Simulation summary

Q: What does RPBE//rev-vdW-DF2 give for the formation of SiCl* and I* from adsorbed SiClI on (010)-oriented ScSi with Sc/Si surface termination (Miller indices for c < a < b)?
A: The energy barrier for the surface reaction from the adsorbed initial state is 0.21 eV.

Task: estimate the r2SCAN+rVV10 result for rock-salt ZnO with 4 Be for Zn in 16 formula units (one quasi-random cell, stress-free, space group P1) (remark: not checked against measurements; the rock-salt cell is probably only metastable; the rock-salt cell is far from its ideal form; functionals give different forms of the rock-salt cell).
Answer: effective coordination number of Zn 4.9, maximum atomic displacement of Zn relative to its ideal position 0.45 Å and maximum atomic displacement of O relative to its ideal position 0.88 Å

Q: What does LAK on r2SCAN geometries give for an O atom (bonded to 1 Ga and 3 Zn at 1.81 to 2.17 Å) in non-crystalline In–Ga–Zn oxide with [In]:[Ga]:[Zn] = 1:3:2 (quenched, defect-free, sample ID 8) (remark: such values missed their lab check; a learned potential made the glass)?
A: The ¹⁷O NMR quadrupolar coupling parameter C_Q is 3.50 MHz.

Task: estimate the ωB97X-D3(BJ) result for the gas-phase protolysis Ta(CH3)3(OH)Cl + H2O → Ta(CH3)3(OH)2 + HCl.
Answer: ΔS‡ (298 K, 1 bar, singlet path, vs. separated reactants) -150.1 J/(mol K) and ZPE(TS) − ΣZPE(isolated reactants) for the singlet path -4.8 kJ/mol

Q: What does r2SCAN (VASP) give for Ir replacing Ag at the coherent twin interface with (111) twin plane in Ag (space group Fm-3m)?
A: The Bader charge of Ir at the site nearest the fault plane is -0.5 e, the closest iridium–silver contact at the position nearest the plane of the fault is 2.869 Å, the distance of the Ir atom from its nominal position when occupying the site nearest the fault plane is 0.00 Å, the Bader charge on Ir in the bulk-like region far from the fault is -0.5 e, the shortest nearest-neighbour distance d(Ir–Ag) at a site remote from the fault is 2.863 Å and the off-center displacement of Ir far from the fault is 0.00 Å.

Task: estimate the LAK on r2SCAN geometries result for an O atom (bonded to 4 Zn; 3.08 Å from the defect) at an O vacancy holding two H (charge 0; as two H on metals; the missing O was bonded to 4 Zn; nearest metals Zn at 1.6 Å, Zn at 2.1 Å, Zn at 2.1 Å, Zn at 2.7 Å and Zn at 3.5 Å) in amorphous oxide of Ga and Zn in the atomic ratio 1:5 (remark: such values missed their lab check; a learned potential made the glass; includes a lasting rearrangement of the glass; the sign means little, as η is near 1).
Answer: ¹⁷O NMR quadrupolar coupling parameter C_Q -1.61 MHz

Task: estimate the HSE06 result for an osmium substitutional on silicon (Os_Si) in 4H-SiC (space group P63mc) (4H polytype, charge +1, spin 1/2, on the quasi-cubic site of Si, about Cs symmetry, nucleus: Si with 4 C at 1.87 to 1.91 Å, 3.11 Å from the atom with the most spin, mean of 4 alike) (remark: the isotropic part lacks core polarization).
Answer: ²⁹Si HFC A_xx (principal value of smallest magnitude) -24.4 MHz, median-magnitude eigenvalue of A(²⁹Si) -24.6 MHz and largest-magnitude principal component of A(²⁹Si) -36.2 MHz

Q: What does harmonic transition-state theory on r2SCAN+rVV10//rev-vdW-DF2 give for TaI5* → TaI4* + I* on Al3Ta(110), Al-terminated, 3.6 CH3CH(CH2)CH3 nm⁻² precoverage (1.4 nm² surface supercell) (remark: the same calculation in rev-vdW-DF2 missed its lab check on clean surfaces' barriers; the layer rearranges into a higher form than its reference, and a lower one may exist; may be too fast, as any rise to the separated fragments isn't counted)?
A: The log10(k_f/s⁻¹) at 200 °C is 12.9, the log10(k_f/s⁻¹) at 300 °C is 12.9 and the log10(k_f/s⁻¹) at 400 °C is 12.8.

Task: estimate the r2SCAN ΔSCF on r2SCAN+rVV10 geometries result for an O atom (in C6H14O3V; bonded to V) of the adsorbed product of the step Si-H* + VO(OiPr)3 → Si-VO(OiPr)2* + iPrOH on Si(100)-(2×1) with two H atoms per dimer, one at each end (adsorbate coverage of 0.85 per nm²) (remark: not checked against measurements; the product may have lower forms).
Answer: initial-state part of the O 1s shift (relative to O bonded to V in gaseous VO(OiPr)3) 0.47 eV

Task: estimate the r2SCAN result for As on Ge's site next to Ga on Ge's site in rutile GeO2 (space group P42/mnm) (charge 0, atom: As with 6 O at 1.80 to 1.87 Å, part of the defect).
Answer: ground-state partial charge on arsenic from Bader analysis 2.80 e

Task: estimate the DD-PBE0 on HSE06 geometries result for a sulfur substitutional on oxygen (S_O) in periclase (MgO) (charge +1, spin 1/2, about D2h symmetry, nucleus: S with 6 Mg at 2.31 to 2.33 Å, part of the defect and with the most spin) (remark: the isotropic part lacks core polarization).
Answer: isotropic hyperfine parameter a for ³³S 4.54 MHz and dipolar part T of the ³³S hyperfine tensor (A∥ = A_iso + 2T) 60.4 MHz

Q: What does r2SCAN ΔSCF on r2SCAN+rVV10 geometries give for a V atom (in C6H16O4V; bonded to 4 O, and to O of the surface) of the adsorbed product of the step O-VO(OiPr)2* + H2O → O-V(OH)2(OiPr)2* (earlier: VO(OiPr)3 binds at O-H and loses OiPr as iPrOH) on α-cristobalite SiO2(101) with 4.9 single silanols per nm² (coverage 0.61 per nm²) (remark: not checked against measurements; the product may have lower forms; less sure, as electrons probably drifted into a level that the hole pulls down; less sure for a transition metal in a compound)?
A: The core-level V 2p3/2 binding-energy shift (relative to V bonded to 4 O in gaseous VO(OiPr)3) is 1.21 eV and the final-state (screening) part of the V 2p3/2 shift (relative to V bonded to 4 O in gaseous VO(OiPr)3) is -1.14 eV.